First-principles data

Compound & Space group & Case & Method & Remark & Result \\
\hline
rhombohedral tin triphosphide & R-3m & (10-11) face, SnP termination above 2 P & DFT (r2SCAN) & - & outer atoms move out from slab middle (Sn) 0.21 Å; outer atoms move out from slab middle (P) -0.23 Å \\
tetragonal SrCr2As2 & I4/mmm & (103) face, Cr termination above As & DFT (r2SCAN) & - & outer atoms move out from slab middle (Cr) -0.14 Å \\
tetragonal RbGdTe4 & P4/nbm & (001) face, a half layer of Rb termination above 2 Te & r²SCAN+rVV10 & The ionisation energy lies outside the usual range, so it may be wrong & outer atoms move out from slab middle (Rb) -0.28 Å \\
hexagonal PtPb & P6_3/mmc & (10-11) face, a half layer of Pt termination above Pb & DFT (r2SCAN) & - & outer atoms move out from slab middle (Pt) -0.52 Å \\
orthorhombic Sr3Zn4Ge4 & Immm & (010) face, Sr3Zn4Ge4 termination above Sr3Zn4Ge4 & DFT (r2SCAN) & - & outer atoms move out from slab middle (Sr) -0.10 Å \\
orthorhombic La3CBi & Pnma & (001) face, La termination above Bi & r²SCAN+rVV10 & - & outer atoms move out from slab middle (La) -0.03 Å \\
rhombohedral La3MoO6 & R-3 & (10-11) face, a half layer of Mo termination above O & r²SCAN+U & - & outer atoms move out from slab middle (Mo) -0.41 Å \\
trigonal Li3LaAs2 & P-3m1 & (01-11) face, a half layer of Li termination above Li and As & DFT (r2SCAN) & - & outer atoms move out from slab middle (Li) -0.53 Å \\
4H-Ge & P63/mmc & (0001) surface, ending in Ge over Ge, pattern: 2 of 2 that end so & DFT (r2SCAN) & - & outer atoms move out from slab middle (Ge) 0.00 Å \\
orthorhombic BaAu2GeSe4 & I222 & (010) face, 2 Se termination above BaAu2Ge & r²SCAN+rVV10 & - & outer atoms move out from slab middle (Se) 0.07 Å \\
monoclinic tungsten dioxide & - & (100) face, O termination above W & r²SCAN+U & - & outer atoms move out from slab middle (O) 0.19 Å \\
monoclinic Ti4CN3 & P2/c & (121) face, Ti4CN3 termination above Ti4CN3 & DFT (r2SCAN) & - & outer atoms move out from slab middle (Ti) -0.11 Å; outer atoms move out from slab middle (N) 0.02 Å; outer atoms move out from slab middle (C) 0.07 Å \\
tetragonal CsBa2Cr2F11 & I4/mmm & (101) face, a half layer of Cs termination above 2 F & r²SCAN+U & - & outer atoms move out from slab middle (Cs) -0.47 Å \\
oP10-chromium tetraboride & - & (010) face, B termination above B and Cr & DFT (r2SCAN) & - & outer atoms move out from slab middle (B) 0.01 Å \\
monoclinic La4B4Br5 & C2/m & (001) face, a half layer of Br termination above Br and La & r²SCAN+rVV10 & - & outer atoms move out from slab middle (Br) 0.69 Å \\
ε-dititanium nitride & - & (110) face, Ti termination above Ti2N2 & DFT (r2SCAN) & - & outer atoms move out from slab middle (Ti) -0.14 Å \\